DFT results

an isolated Ir⁰–Bi⁰ atom pair (lowest-energy spin-unrestricted solution found) was studied in scalar-relativistic MP2 (remark: unlike r2SCAN's), where its N↑ − N↓ at 0.9 Å separation equals 0.00 and its N↑ − N↓ at 2.4 Å separation equals 0.00.

an isolated V⁰–Nb⁰ atom pair (lowest-energy spin-unrestricted solution found) was studied in scalar-relativistic CCSD(T) (remark: less sure, as one determinant describes the pair poorly; unlike r2SCAN's), where its N↑ − N↓ at 1.8 Å separation equals 2.

Within scalar-relativistic Hartree-Fock, an isolated Si⁰–Zr⁰ atom pair (lowest-energy spin-unrestricted solution found) (remark: unlike r2SCAN's) is found to have a N↑ − N↓ at 2.2 Å separation of 4.

Within scalar-relativistic r2SCAN, an isolated Ru⁰–Pd⁰ atom pair (lowest-energy spin-unrestricted solution found) is found to have a N↑ − N↓ at 0.9 Å separation of 2, a N↑ − N↓ at 1 Å separation of 2, a N↑ − N↓ at 1.1 Å separation of 2, a N↑ − N↓ at 1.2 Å separation of 2, a N↑ − N↓ at 1.3 Å separation of 2 and a N↑ − N↓ at 1.4 Å separation of 2.